DFT results

formula	space group	system	theory	surface formation energy [J m-2]
TlSnTe2	P-3m1	(10-10) surface	r²SCAN+rVV10	0.38